Computed values

| formula | symmetry | theory | mean imaginary part of the interband dielectric function from 800 to 2500 nm |
|---|---|---|---|
| Pd3Pt2Cu6 | R-3m | r²SCAN | 40 |
| Pt₈B₂P | C2/m, No. 12 | r²SCAN | 47 |
| CrTa₂B₂ | P4/mbm, No. 127 | r²SCAN | 45 |
| Hf6MnFe5 | Immm | r²SCAN | 15 |
| Pd₅YAs | P4/mmm, No. 123 | r²SCAN | 25 |
| Ag2AuGeTe4 | I-42m | r2SCAN+rVV10 | 10 |
| GaTi₄SiC₂ | P-6m2, No. 187 | r²SCAN | 31 |
| SnZnCuZr | Pmmm, No. 47 | r²SCAN | 19 |
| RuMnV₄ | P4/mmm, No. 123 | r²SCAN | 54 |
| Pd₃Si | I-4, No. 82 | r²SCAN | 40 |
| GaHfTe | P4/nmm | r²SCAN | 18 |
| AlCuLaGe₂ | I-4m2, No. 119 | r²SCAN | 29 |
| SrNiSiN | P4/nmm | r²SCAN | 12 |
| HfTiBiAs | P-6m2 | r²SCAN | 33 |
| SnNiDy | Pnma, No. 62 | r²SCAN | 20 |
| Ag₅Pt | Cm, No. 8 | r²SCAN | 21 |
| ZnPt₃La₂P₄ | P-4m2, No. 115 | r²SCAN | 33 |
| PtCa₆Sr₂ | Fm-3m, No. 225 | r²SCAN | 27 |
| TiRh₂Sb | I4/mmm, No. 139 | r²SCAN | 26 |
| Pt₂IrRh | P4mm, No. 99 | r²SCAN | 94 |
| AuZr₂ | C2/m, No. 12 | r²SCAN | 42 |
| Rh2AsTe | P4mm | r2SCAN+rVV10 | 12 |
| Pd₇MgTe₂ | I4/mmm, No. 139 | r²SCAN | 41 |
| ZnAuLaGe₂ | I-4m2, No. 119 | r²SCAN | 31 |